Calculated properties

1. the aqueous reaction H2O + Ge(OH)3(SiH3) → Ge(OH)4 + SiH4, undissociated molecules at 1 mol/L in pure water, no explicit solvent: r2SCAN-D4/SMD//B3LYP-D4 (remark: checked against only a few measurements) ΔG_rxn at 25 °C -29.5 kJ/mol
2. reaction of Si(OH)3(CH2CH3) with H2O in water to give CH3(CH3) and Si(OH)4, 1 M in pure H2O, no dissociation, no explicit solvent waters: r2SCAN-D4/SMD//B3LYP-D4 (remark: checked against only a few measurements) ΔG_rxn at 25 °C -111.6 kJ/mol
3. solution reaction H2O2 + W(O)2(OH)(OW(O)2(OH)) → W(O)2(OH)2 + W(O)2(OH)(OOH) (solvent: water), 1 M in pure H2O, no dissociation, no explicit solvent waters: ωB97M-V/SMD//B3LYP-D4 (remark: checked against only a few measurements) ΔG_rxn at 25 °C 18.3 kJ/mol, electronic reaction energy ΔE 23.0 kJ/mol
4. transformation of Si(NH2)(OSiH3)3 + H3PO4 into Si(NH2)(OSiH3)2(OP(O)(OH)2) + SiH3(OH) with H2O as the solvent, 1 M in pure H2O, no dissociation, no explicit solvent waters: LC-ωPBE-D3(BJ)/SMD//B3LYP-D4 (remark: checked against only a few measurements) ΔG_rxn at 25 °C -4.0 kJ/mol
5. the aqueous reaction H2O + GeH2(OH)(SiH3) → GeH2(OH)2 + SiH4, undissociated molecules at 1 mol/L in pure water, no explicit solvent: DLPNO-CCSD(T)/CBS//B3LYP-D4 plus ωB97M-V/SMD solvation (remark: checked against only a few measurements) ΔG_rxn at 25 °C -31.3 kJ/mol
6. aqueous reaction HF + H16GeSi9 (SMILES [SiH2]1[SiH]2[SiH2][SiH]3[SiH2][SiH]1[SiH2][GeH]([SiH2]2)[SiH2]3) → H17FGeSi9 (SMILES [F][GeH]1[SiH2][SiH]2[SiH2][SiH]([SiH3])[SiH2][SiH]([SiH2]2)[SiH2]1), 1 M in pure H2O, no dissociation, no explicit solvent waters: r2SCAN-D4/SMD//B3LYP-D4 (remark: checked against only a few measurements; the continuum hydrates HF too weakly) ΔG_rxn at 25 °C 9.6 kJ/mol
7. solution reaction H2O2 + Hf(OH)3(OHfF(OH)2) → HfF(OH)2(OOH) + Hf(OH)4 (solvent: water), 1 M in pure H2O, no dissociation, no explicit solvent waters: r2SCAN-D4/SMD//B3LYP-D4 (remark: checked against only a few measurements) ΔG_rxn at 25 °C 0.0 kJ/mol
8. reaction of H2O with Si(OH)2(CH2Cl)(OSiH3) in water to give SiH3(OH) and Si(OH)3(CH2Cl), 1 M in pure H2O, no dissociation, no explicit solvent waters: ωB97M-V/C-PCM//B3LYP-D4 (remark: checked against only a few measurements) ΔG_rxn at 25 °C 7.4 kJ/mol
9. reaction of Br2 with Al(OH)2(SbH2)(H2O) in water to give SbH2Br and AlBr(OH)2(H2O), 1 M in pure H2O, no dissociation, no explicit solvent waters: LC-ωPBE-D3(BJ)/SMD//B3LYP-D4 (remark: checked against only a few measurements) ΔG_rxn at 25 °C -308.3 kJ/mol
10. transformation of H3PO4 + Ge(OH)3(OGeH3) into P(O)(OH)2(OGe(OH)3) + GeH3(OH) with H2O as the solvent, 1 M in pure H2O, no dissociation, no explicit solvent waters: PBE0-D3(BJ)/SMD//B3LYP-D4 (remark: checked against only a few measurements) ΔG_rxn at 25 °C 3.7 kJ/mol
11. aq. reaction yielding H2O + P(O)(OH)2(OGe(GeH3)3) from H3PO4 + Ge(OH)(GeH3)3, 1 M in pure H2O, no dissociation, no explicit solvent waters: LC-ωPBE-D3(BJ)/SMD//B3LYP-D4 (remark: checked against only a few measurements) ΔG_rxn at 25 °C -20.5 kJ/mol
12. reaction of H2O2 with GeH(GeH3)2(SiH3) in water to give H2O and GeH(GeH3)(SiH3)(OGeH3), 1 M in pure H2O, no dissociation, no explicit solvent waters: DLPNO-CCSD(T)/CBS//B3LYP-D4 plus ωB97M-V/SMD solvation (remark: checked against only a few measurements) ΔG_rxn at 25 °C -337.8 kJ/mol
13. aqueous reaction Si(NH2)3(NHSi(OH)3) + H3PO4 → Si(NH2)3(OP(O)(OH)2) + Si(OH)3(NH2), 1 M in pure H2O, no dissociation, no explicit solvent waters: ωB97M-V/SMD//B3LYP-D4 (remark: checked against only a few measurements) ΔG_rxn at 25 °C -74.1 kJ/mol, electronic reaction energy ΔE -75.5 kJ/mol
14. reaction of H2O2 with Si(OH)2(OSiH3)2 in water to give Si(OH)2(OOH)(OSiH3) and SiH3(OH), 1 M in pure H2O, no dissociation, no explicit solvent waters: PBE0-D3(BJ)/SMD//B3LYP-D4 (remark: checked against only a few measurements) ΔG_rxn at 25 °C 33.4 kJ/mol
15. reaction producing YCl2(OH)(H2O) plus Y(OH)3(H2O) from Y(OH)2(OYCl2(H2O))(H2O) and H2O in aqueous medium, 1 M in pure H2O, no dissociation, no explicit solvent waters: PBE0-D3(BJ)/SMD//B3LYP-D4 (remark: checked against only a few measurements) ΔG_rxn at 25 °C 45.9 kJ/mol
16. reaction of NH2OH with Ge(OH)2(SiH3)2 in water to give Ge(OH)2(ONH2)(SiH3) and SiH4, 1 M in pure H2O, no dissociation, no explicit solvent waters: LC-ωPBE-D3(BJ)/SMD//B3LYP-D4 (remark: checked against only a few measurements) ΔG_rxn at 25 °C -25.1 kJ/mol